With rev-vdW-DF2, we obtain for Sn2TiS6 in P-31m (remark: without LO-TO splitting) a top zone-centre optical mode of 324 1/cm.
With PBEsol, we obtain for Co<sub>3</sub>MoSi<sub>5</sub> in I-4m2, tetragonal (remark: without LO-TO splitting) a top zone-centre optical mode of 415 1/cm.